With MVS, we obtain for TlBr2I (P63/mmc) a mean electron effective mass of 1.02 m_e.
Calculations on BiP3Rh4S4 (P1) (P1 order with 42% unlike pairs) with MS0 yield a mean electron effective mass of 1.72 m_e.
Calculations on C16H12N8O2 (P-1) with SOGGA (remark: doubtful) yield a mean electron effective mass of 4.98 m_e.
Calculations on LuSeCl (Pmmn) with MS2 (remark: doubtful) yield a mean electron effective mass of 1.53 m_e.
With DFT (r2SCAN), we obtain for AlNaSe4Zn2 (Aem2) a mean electron effective mass of 0.18 m_e.
With DFT-PBEsol, we obtain for cubic pyrochlore Ca2O7Ta2 (-1% biaxial strain in the (001) plane) a mean electron effective mass of 0.68 m_e.
Calculations on monoclinic O4WZn (-1% biaxial strain in the (010) plane) with GAM yield a mean electron effective mass of 1.34 m_e.
Calculations on SSe5Sn2Zr (P3m1) with rVV10 yield a mean electron effective mass of 0.43 m_e.
Calculations on C6H6N2O4S (Cc) (at 1.5 GPa) with GLLB-SC (remark: doubtful) yield a mean electron effective mass of 6.55 m_e.
With DFT (r2SCAN), we obtain for Sc2AlGaN4 (Pm) (at 20 GPa) a mean electron effective mass of 0.61 m_e.
Calculations on Br6PdSr (R-3) with DFT-PBEsol yield a mean electron effective mass of 1.58 m_e.
With WC, we obtain for Al2In3PSb4 (C2) a mean electron effective mass of 0.04 m_e.
Calculations on Cd5Mg2S5Se2 (R3m) with DFT (r2SCAN) yield a mean electron effective mass of 0.27 m_e.
Calculations on Ga2Te5 (I4/m) (+3.38% shear strain between [001] and [100]) with optB88-vdW (remark: doubtful) yield a mean electron effective mass of 0.19 m_e.
With DFT (r2SCAN), we obtain for KLiNb2S6 (R3) (+3% biaxial strain in the (10-10) plane, other dimensions held) (remark: doubtful) a mean electron effective mass of 1.23 m_e.
With DFT (r2SCAN), we obtain for Bi6O8S (R-3) a mean electron effective mass of 0.47 m_e.